Formula	Symmetry	Case	Functional	Remark	Result
reaction C2H4* → 2 CH2* on Si-terminated hexagonal MoSi2(10-11)	-	-	r2SCAN+rVV10//rev-vdW-DF2	not checked against measurements	reaction energy (each species adsorbed separately) -0.24 eV
AlN	-	N-site C, neutral charge state, 1 unpaired electron, defect concentration 1 × 10²⁰ cm⁻³	r2SCAN + T-matrix and Boltzmann transport	this method missed its lab check; leaves out scattering by the defect's spin or reorientation	mean phonon-defect scattering rate from the force-constant change alone (2 THz) 15 ns⁻¹; mean phonon-defect scattering rate from the force-constant change alone (3 THz) 170 ns⁻¹; mean phonon-defect scattering rate from the force-constant change alone (4 THz) 310 ns⁻¹; mean phonon-defect scattering rate from the force-constant change alone (6 THz) 120 ns⁻¹; mean phonon-defect scattering rate from the force-constant change alone (8 THz) 72 ns⁻¹; mean phonon-defect scattering rate from the force-constant change alone (12 THz) 61 ns⁻¹
Ru(0001)-(2×2) with 0.25 ML of O in hcp sites	-	C atom (in C2H5; bonded to 3 H and C) of reacted GaEt3 (split into C4H10Ga (on Ru) and C2H5 (on Ru)), at a coverage of 0.99/nm²	r2SCAN+rVV10	other products may be lower	shortest bond length C-H 1.09 Å; longest bond length C-H 1.10 Å; bond length C-C 1.52 Å; height above the adsorbate-free surface's top heavy atom 1.8 Å
a-In-Zn-O (cation ratio In:Zn = 1:5)	-	Zn atom (neighbours O at 1.97, 2.11, 2.21 and 2.41 Å; H at 1.62 Å; nearest metal Zn at 2.70 Å; 1.62 Å from the defect) at interstitial H (charge -1; as H on metal; nearest metals Zn at 1.6 Å, In at 2.1 Å, Zn at 2.6 Å, Zn at 3.2 Å and Zn at 3.2 Å)	HSE06 on r2SCAN geometries	such values missed their lab check; a learned potential made the glass; usually not the lowest form at this charge	quadrupole coupling C_Q of ⁶⁷Zn -31.4 MHz; field-gradient asymmetry η 0.10
4H-CSi	-	C-site H, 4H, H_C(k), q = +1, H relaxed off-site	GGA-PBEsol	from a small supercell, whose images affect the defect strongly	distance from H to Si (the nearest Si among the neighbors of H and of its starting site) 1.58 Å; distance from H to Si (the 2nd nearest Si among the neighbors of H and of its starting site) 1.72 Å; distance from H to C (the 2 nearest C among the neighbors of H and of its starting site) 2.49 Å; distance from H to Si (the 3rd to 4th nearest Si among the neighbors of H and of its starting site) 2.64 Å
In7Pt3	Im-3m	r²SCAN geometry	r2SCAN + SOC	-	mean Fermi velocity 8.63 ×10⁵ m/s
Y3Ag3Ga8	Immm	r2SCAN structure, axes a < b < c	PBEsol + Boltzmann transport with a constant relaxation time	the same calculation in r2SCAN missed its lab check on Hall coefficients for a constant mean free path	ordinary weak-field Hall coefficient at 295 K (negative if electron-like) (field along a) -15.5 ×10⁻¹⁰ m³/C; ordinary weak-field Hall coefficient at 295 K (negative if electron-like) (field along b) -5.38 ×10⁻¹⁰ m³/C; ordinary weak-field Hall coefficient at 295 K (negative if electron-like) (field along c) -15.3 ×10⁻¹⁰ m³/C; ordinary weak-field Hall coefficient at 295 K (negative if electron-like) (averaged over directions) -12.1 ×10⁻¹⁰ m³/C
tetragonal HfO2 (P42/nmc)	-	polar-phase (011) in-plane lattice, ε∥ = +3%, this phase in its lowest-energy epitaxial orientation	r2SCAN+rVV10	not checked against measurements; the tetragonal cell is distorted, and is tetragonal only on average	shortest edge of the pseudocubic cell 5.035 Å; middle edge of the pseudocubic cell 5.035 Å; longest edge of the pseudocubic cell 5.388 Å
In_6/α-cristobalite SiO2(101), F coverage 4.9 per nm²	-	most stable three-dimensional or standing geometry	r2SCAN+rVV10	-	shortest In-In distance within the cluster 2.86 Å; shortest distance to a surface F atom 3.45 Å; net Bader charge on the cluster 0.15 e; net Hirshfeld spin moment on the cluster 0.2 μB; adhesion energy against the free cluster frozen in this shape (positive if bound) 0.48 eV
atomic H adsorbed on bare wurtzite ZnO(10-10)	-	surface coverage 0.75 /nm²	r2SCAN+rVV10	a self-trapped state could be lower; the gap nearly closes, so it's sensitive to the cell and method	net Bader charge on the adsorbate 0.58 e; vacuum level shift on adsorption -0.73 eV; magnitude of the adsorbate's Hirshfeld spin moment 0.01 μB
InP	-	In-site Ru	HSE	-	zero phonon line (hole capture at charge 0) 0.83 eV; relaxation energy (hole capture at charge 0) 0.23 eV; mean phonon energy (hole capture at charge 0) 28 meV; lower bound on the Huang Rhys factor (hole capture at charge 0) 8.3; classical barrier to nonradiative capture (hole capture at charge 0) 0.39 eV; emission peak if radiative (hole capture at charge 0) 0.60 eV
a-Ga-Zn-O (cation ratio Ga:Zn = 1:1)	-	Zn atom (neighbours O at 1.91, 1.94 and 1.97 Å; nearest metal Ga at 2.91 Å; 1.96 Å from the defect) at an O vacancy (charge +1; the missing O was bonded to 2 Ga and 1 Zn; nearest metals Ga at 1.8 Å, Zn at 2.0 Å, Ga at 2.7 Å, Ga at 3.5 Å and Ga at 3.6 Å)	r²SCAN	a learned potential made the glass; this form is never the stable one in HSE06	net s spin on the atom (in its PAW sphere) 0.013 electrons; net p spin on the atom (in its PAW sphere) 0.019 electrons; net d spin on the atom (in its PAW sphere) 0.010 electrons
pristine surface of amorphous InGaZnO4	-	surface O atom (bonded to Ga, and to Si of the adsorbate; 0.5 Å above the adsorbate-free surface's top heavy atom) beside reacted SiH2Cl2 (split into ClH2Si (on O and Zn) and Cl (on Ga)), at a coverage of 0.86/nm²	r2SCAN ΔSCF on r2SCAN+rVV10 geometries	its lab check passed, but had no case like this; one small patch, and a learned potential made the glass; other products may be lower	core-level O 1s binding energy (from the vacuum level of the adsorbate-free surface, calibrated to one measured line) 537.30 eV; core-level O 1s binding-energy shift (relative to the substrate's own line) 1.27 eV; initial-state part of the O 1s shift (relative to the substrate's own line) 0.16 eV; final-state (screening) part of the O 1s shift (relative to the substrate's own line) 1.11 eV
diamond-cubic Ge	Fd-3m	vacancy of Ge next to interstitial F, net spin 0 μB at charge +1 and 1 μB at charge 0	HSE	-	transition level above valence band (+1/0) 0.07 eV; transition level below conduction band (+1/0) 0.72 eV
rearranged, fluorinated (110) surface of rutile TiO2 with terminal and bridging fluorine, after adsorbing 3.5 molecules of HF per square nanometer	-	simulation cell with a 1.15 nm² cross-section parallel to the surface	HSE06//r2SCAN+rVV10	a rebuilt layer, which a real surface needn't reach; sensitive to the slab's thickness	highest occupied level of the slab's upper half (relative to vacuum) -9.46 eV; lowest unoccupied level of the slab's upper half (relative to vacuum) -5.16 eV
alpha-Si3N4	P31c	Nb on Si's site, on the 6c site with 4 N neighbours at a mean 1.74 Å, in the growth that favours it most, with chemical potentials relative to the elements of -1.63 eV for Nb and -1.6 eV for Si	r2SCAN with HSE06 band edges	an unsure finite-size correction; not checked against measurements	formation energy with Fermi level at valence band top (charge -3) 18.06 eV; formation energy with Fermi level at valence band top (charge -4) 24.32 eV; formation energy with Fermi level at valence band top (charge -5) 31.09 eV